gas-phase dissociative electron attachment e⁻ + TiCpMe → TiCp⁻ + CH3
functional: r2SCAN-D4//ωB97X-D3(BJ)
remark: not checked against measurements; a ground state's spin is unsure; an electronic state is unsure
thermochemical onset at 0 K: 2.42 eV

the gas-phase dissociative ionization e⁻ + Mo(PH3) → Mo + PH3⁺ + 2 e⁻
functional: ωB97M-V//ωB97X-D3(BJ)
remark: not checked against measurements; a species has a lower, rearranged form
thermochemical onset at 0 K: 9.97 eV

the gas-phase ion-pair formation e⁻ + MoCp(allyl)(CO) → Mo(allyl)(CO)⁺ + Cp⁻ + e⁻
functional: B2GP-PLYP-D3(BJ)//ωB97X-D3(BJ)
remark: not checked against measurements; a ground state's spin is unsure
thermochemical onset at 0 K: 9.66 eV

gas-phase dissociative ionization e⁻ + B(vinyl)Cl2 → BCl2⁺ + C2H3 + 2 e⁻
functional: r2SCAN-D4//ωB97X-D3(BJ)
remark: not checked against measurements
thermochemical onset at 0 K: 12.10 eV

gas-phase dissociative ionization e⁻ + BMe3(PH3) → BMe2(PH3) + CH3⁺ + 2 e⁻
functional: r2SCAN-D4//ωB97X-D3(BJ)
remark: not checked against measurements
thermochemical onset at 0 K: 13.30 eV

the gas-phase ion-pair formation e⁻ + NiH → Ni⁺ + H⁻ + e⁻
functional: r2SCAN-D4//ωB97X-D3(BJ)
remark: not checked against measurements; the double hybrid and the other functionals disagree
thermochemical onset at 0 K: 10.40 eV

the gas-phase dissociative ionization e⁻ + IrOCl4 → IrOCl3⁺ + Cl + 2 e⁻
functional: CCSD(T)//ωB97X-D3(BJ)
remark: not checked against measurements; some of this molecule's thresholds have a large triples correction
thermochemical onset at 0 K: 11.33 eV

gas-phase ion-pair formation e⁻ + ZnMe(CF3) → Zn(CF3)⁻ + CH3⁺ + e⁻
functional: CCSD(T)//ωB97X-D3(BJ)
remark: not checked against measurements
thermochemical onset at 0 K: 11.26 eV